Simulation summary

| compound | system | functional | remark | solute–vacancy binding energy for an adjacent Nb vacancy (positive = attraction) [eV] | vacancy-mediated migration barrier into an adjacent Nb vacancy [eV] |
|---|---|---|---|---|---|
| Au on Nb's site in amorphous Ni60Nb40 | mean over sites | PBEsol on r²SCAN geometries | not checked against measurements; a learned potential made the glass; only 2 sites gave a value; sites were chosen for an easy hop of the host's atom | -0.11 | 0.95 |